DFT results

monoclinic CdSbP (C2, #5); r2SCAN+rVV10 and r2SCAN; elastic constant (C44) 6.3 GPa; elastic constant (C55) 35.1 GPa; elastic constant (C66) 33.7 GPa; elastic constant (C15) -6.4 GPa; elastic constant (C25) 2.1 GPa; elastic constant (C35) -15.6 GPa
monoclinic LaMgMnSnO$_{6}$ (Pc, #7); r2SCAN+U and HSE06; elastic constant (C11) 273 GPa; elastic constant (C12) 129 GPa; elastic constant (C13) 106 GPa; elastic constant (C22) 282 GPa; elastic constant (C23) 93.8 GPa; elastic constant (C33) 167 GPa
K2ZnSi2O6 (C2221); DFT-r2SCAN; elastic constant (C11) 58.5 GPa; elastic constant (C12) 35.9 GPa; elastic constant (C13) 39.2 GPa; elastic constant (C22) 111 GPa; elastic constant (C23) 39.4 GPa; elastic constant (C33) 151 GPa
monoclinic TlSbP$_{2}$S$_{6}$ (P2$_{1}$, #4); r2SCAN+rVV10 and r2SCAN; elastic constant (C11) 39.3 GPa; elastic constant (C12) 15.4 GPa; elastic constant (C13) 16.1 GPa; elastic constant (C22) 24.2 GPa; elastic constant (C23) 18.4 GPa; elastic constant (C33) 35.0 GPa
rhombohedral TlCd(NO$_{2}$)$_{3}$ (R3, #146); DFT-r2SCAN; elastic constant (C15) 0.2 GPa
Zn4Te3Se (P-43m); r2SCAN+rVV10 and r2SCAN; elastic constant (C11) 77.5 GPa; elastic constant (C12) 44.5 GPa; elastic constant (C44) 35.3 GPa
LiFeSiO4 (Pc); r2SCAN+U and HSE06; elastic constant (C11) 104 GPa; elastic constant (C12) 26.4 GPa; elastic constant (C13) 35.6 GPa; elastic constant (C22) 86.1 GPa; elastic constant (C23) 45.2 GPa; elastic constant (C33) 226 GPa
BaFe2F8 (C2); r2SCAN+U and HSE06; elastic constant (C46) -15.1 GPa